First-principles data

[DFT (PBE)] ScAlN2 (Pna2_1, No. 33): energy relative to the C2/m structure = -71.34 meV/atom
[SevenNet-0 (machine-learned potential)] rutile TiO2 (P4_2/mnm, No. 136): energy relative to the C2/m structure = 41.30 meV/atom
[DFT (PBE)] ZrTiC2 (P4/mmm, No. 123) (remark: doubtful: it includes the strain energy of another functional's geometry): energy relative to the C2/m structure = 20.44 meV/atom
[DFT (PBEsol)] InGa (R-3m, No. 166): energy relative to the C2/m structure = -2.51 meV/atom
[MACE-MPA-0 (machine-learned potential)] Pb2SSe (P4/mmm, No. 123): energy relative to the C2/m structure = 4.84 meV/atom
[LAK] NaBiTi2O6 (R3) (remark: doubtful: it includes the strain energy of another functional's geometry): energy relative to the C2/m structure = -55.81 meV/atom
[DFT-LDA] Nb2S5 (P2/m, No. 10) (remark: doubtful: it includes the strain energy of another functional's geometry): energy relative to the C2/m structure = -31.99 meV/atom
[DFT (PBE)] Ta2O5 (Pbam, No. 55) (remark: doubtful: it includes the strain energy of another functional's geometry): energy relative to the C2/m structure = -29.87 meV/atom